| compound | symmetry | system | functional | remark | result | experiment |
|---|---|---|---|---|---|---|
| B4 zinc monoxide | - | $\mathrm{V_{Zn}}$, total magnetization (μB): 1 for q = -1, 0 for q = -2 | DD-r2SCAN | - | E(2−/−) - E$_{VBM}$ 1.61 eV; E$_{CBM}$ - E(2−/−) 1.74 eV | - |
| substitutional defect As_S in an unsupported 2H-MoS$_{2}$ sheet one monolayer thick | - | - | r2SCAN+rVV10 | such values missed their lab check | E(−/0) - E$_{VBM}$ 0.50 eV; E$_{CBM}$ - E(−/0) 1.27 eV; ε(0/-1) − E$_{vac}$ -5.66 eV | - |
| zinc-blende gallium monoarsenide | - | $\mathrm{Ni_{Ga}}$ | hybrid DFT (HSE06) | spin-orbit coupling matters here, and is left out; may be too deep; less sure for a partly filled d or f shell; this method missed its lab check | E(−/0) - E$_{VBM}$ 0.36 eV; E$_{CBM}$ - E(−/0) 1.00 eV | GaAs (F-43m): defect level above the valence band 0.38 eV (for Ni, acceptor, bulk material), defect level above the valence band 0.2 eV (for Ni, acceptor, Ga site, Hall effect and optical) |
| single N-for-O substitution in a low-density model of amorphous InGaZnO$_{4}$ at 5.24 g/cm³ | - | O site, original bond lengths 1.91 Å (Ga), 1.95 Å (Zn), 2.17 Å (In) | DFT (r2SCAN) | a learned potential made the glass; not checked against measurements, and a related check on crystals missed; one site in one model | E(−/+) - E$_{VBM}$ 0.23 eV | - |
| orthorhombic hafnium(IV) oxide | Pca2$_{1}$, No. 29 | $\mathrm{Mo_{i}}$ | hybrid DFT (HSE06) | a lower state may be missing; less sure for a partly filled d or f shell; the host's gap may be too narrow; this method missed its lab check | E(+/2+) - E$_{VBM}$ 3.43 eV; E$_{CBM}$ - E(+/2+) 2.65 eV; E(0/+) - E$_{VBM}$ 4.29 eV; E$_{CBM}$ - E(0/+) 1.78 eV | - |
| cubic strontium titanium trioxide | - | $\mathrm{Li_{Sr}}$ | DD-RSH-CAM | this method missed its lab check | E(−/+) - E$_{VBM}$ 1.17 eV; E$_{CBM}$ - E(−/+) 3.09 eV | - |
| cubic gallium(III) antimonide | - | $\mathrm{La_{Ga}}$ | hybrid DFT (HSE06) | an unsure finite-size correction; not converged with the cell's size; spin-orbit coupling matters here, and is left out; less sure for a partly filled d or f shell; a charge may not be stable | E(0/2+) - E$_{VBM}$ 0.11 eV; E$_{CBM}$ - E(0/2+) 0.77 eV | - |
| 4H-carborundum | - | $\mathrm{As_{Si}}$–$\mathrm{V_{C}}$, hk configuration, Si(h) and C(k) sites, total magnetic moment 0 μ_B for q = +3 and 1 μ_B for q = +2 | DFT (r2SCAN) | the pair isn't bound at some charges; this method missed its lab check | E(2+/3+) - E$_{VBM}$ 0.31 eV; E$_{CBM}$ - E(2+/3+) 2.30 eV | - |
| rutile MgF2 | P42/mnm | interstitial H | DD-RSH-CAM | the host's gap may be too wide; this method missed its lab check | E(−/+) - E$_{VBM}$ 10.18 eV; E$_{CBM}$ - E(−/+) 4.03 eV | - |
| tungstenite (tungsten(IV) sulfide) | P6$_{3}$/mmc, No. 194 | $\mathrm{Ge_{S}}$ | r2SCAN+rVV10 with HSE06 band edges | may be too deep; only probably shallow | E(−/0) - E$_{VBM}$ 0.04 eV; E$_{CBM}$ - E(−/0) 1.54 eV | - |
| zinc-blende Ge$_{0.5}$Si$_{0.5}$ | - | $\mathrm{K_{i}}$ | r2SCAN with HSE06 band edges + a hydrogenic model with r2SCAN's band mass | a lower state may be missing | E(0/+) - E$_{VBM}$ 1.07 eV; E$_{CBM}$ - E(0/+) 0.02 eV | - |
| wurtzite GaN | P63mc | interstitial P | r2SCAN with HSE06 band edges | a lower state may be missing; an unsure finite-size correction; the host's gap may be too narrow | E(+/3+) - E$_{VBM}$ 1.51 eV; E$_{CBM}$ - E(+/3+) 1.70 eV | - |
| β-trisilicon tetranitride | P6$_{3}$/m, No. 176 | $\mathrm{B_{Si}}$–$\mathrm{C_{N}}$, most stable geometry for each charge state | DFT (r2SCAN) | not checked against measurements | E(0/+) - E$_{VBM}$ 0.59 eV; pressure coefficient of ε(+1/0) − E$_{V}$ -18 meV/GPa; pressure derivative of the (+1/0) level depth below the conduction-band minimum 33 meV/GPa | - |
| wurtzite aluminium nitride | P6$_{3}$mc, No. 186 | $\mathrm{B_{Al}}$–$\mathrm{Li_{Al}}$, most stable geometry for each charge state | DFT (r2SCAN) | not checked against measurements | E(−/0) - E$_{VBM}$ 0.75 eV; pressure coefficient of ε(0/-1) − E$_{V}$ 1 meV/GPa; pressure derivative of the (0/-1) level depth below the conduction-band minimum 41 meV/GPa | - |
| monoclinic ordered Hf$_{0.5}$Zr$_{0.5}$O$_{2}$ | Pc, No. 7 | $\mathrm{Pt_{Hf}}$, alloy with ordered site occupancies, energetically preferred defect structure taken separately for each charge | DD-r2SCAN | not checked against measurements | E(−/0) - E$_{VBM}$ 3.12 eV; pressure coefficient of ε(0/-1) − E$_{V}$ 0 meV/GPa; pressure derivative of the (0/-1) level depth below the conduction-band minimum 13 meV/GPa | - |
| diamond-cubic germanium | Fd-3m, No. 227 | $\mathrm{Mg_{Ge}}$ | r2SCAN with HSE06 band edges | an unsure finite-size correction; spin-orbit coupling matters here, and is left out; may be too deep; a charge may not be stable; only probably shallow; this method missed its lab check | E(−/0) - E$_{VBM}$ 0.14 eV; E$_{CBM}$ - E(−/0) 0.62 eV | Ge (Fd-3m): defect level above the valence band 35.83 meV, or 0.03583 eV (for Mg, neutral acceptor, ground state, derived from excitation line positions, infrared excitation spectrum) |